- ZnNiAl4O8 (space group F-43m), (01-12) surface: r2SCAN+U adsorption energy of H on an anion -0.81 eV
- RuPt2 (space group Immm): DFT (r2SCAN) shear modulus 111 GPa, Young's modulus 294 GPa